Simulation summary

We ran vdW-DF2 on orthorhombic Pt3La2As (Fmmm, no. 69) and found that its density of states within about 0.4 eV of the Fermi energy is 0.490 states/eV per atom.
When a neutral Sc vacancy (site 1 of 3) in Sc5CuZn4 (P4/mmm) (40-atom cell) is calculated with MVS, the density of states within about 0.4 eV of the Fermi energy is 0.698 states/eV per atom.
We ran rev-vdW-DF2 on a tetragonal Zn4Ru(110) slab (I4/m, no. 87) (t_film = 8.8 Å) and found that its density of states within about 0.2 eV of the Fermi energy is 0.404 states/eV per atom.
We ran r2SCAN+D3(BJ) on an orthorhombic Al5ZnSc6(010) slab (Cmmm, no. 65) (t_film = 21.2 Å) and found that its vacuum work function is 3.81 eV.